DFT results

In experiments on unstrained ZnS (zincblende, F-43m), the hole mass is 0.59 m_e (300 K). Within DFT-LDA, zinc-blende ZnS (biaxially strained by +0.8% in the (001) plane) is found to have a hole effective mass (harmonic mean over directions) of 0.344 m_e and a strain energy per atom of 0.685 meV per atom. Hf2S3Se [P3m1] (at 8 GPa) was studied in PET-OMAD-S+D3(BJ) (machine-learned potential), where its V/N equals 18.4 Å3/atom.